First-principles data

DD-PBE0 on HSE06 geometries gives a Hf vacancy (VHf) in monoclinic HfO$_2$ (P2$_1$/c) (charge +1, spin 1/2, about C1 symmetry, nucleus: O with 2 O at 1.41 to 1.43 Å and 1 Hf at 2.68 Å, part of the defect, 3.16 Å from the atom with the most spin) (remark: a lower, rearranged state exists; the state is in doubt) an isotropic ¹⁷O hyperfine coupling a of -2.58 MHz, an axial ¹⁷O hyperfine coupling b (A∥ = a + 2b) of -0.48 MHz, a quadrupole coupling eQVzz/h of ¹⁷O of 21.9 MHz and a net spin on the atom (in its Voronoi cell) of 0.003 electrons. DFT-HSE06 predicts that a native O interstitial paired with a substitutional Zr impurity at the Si site ($\mathrm{O_{i}}$–$\mathrm{Zr_{Si}}$) in low quartz (SiO$_2$) (charge +2, spin 1, about C1 symmetry, nucleus: O with 2 Si at 1.61 to 1.62 Å, 2.57 Å from the atom with the most spin) has an isotropic ¹⁷O hyperfine coupling a of -1.39 MHz, an axial ¹⁷O hyperfine coupling b (A∥ = a + 2b) of -1.39 MHz, a quadrupole coupling eQVzz/h of ¹⁷O of -5.43 MHz, a field-gradient asymmetry η of 0.12, a net spin on the atom (in its Voronoi cell) of 0.011 electrons and a net p spin on the atom (in its PAW sphere) of 0.010 electrons. DFT-HSE06 predicts that P on O's site in α-Al2O3 (R-3c) (charge 0, spin 1/2, about C2 symmetry, nucleus: O with 4 Al at 1.86 to 2.03 Å, 2.73 Å from the atom with the most spin, mean of 2 alike) has an isotropic ¹⁷O hyperfine coupling a of -9.11 MHz, an axial ¹⁷O hyperfine coupling b (A∥ = a + 2b) of -3.86 MHz, a quadrupole coupling eQVzz/h of ¹⁷O of 3.28 MHz, a field-gradient asymmetry η of 0.22, a net spin on the atom (in its Voronoi cell) of 0.025 electrons and a net s spin on the atom (in its PAW sphere) of 0.001 electrons.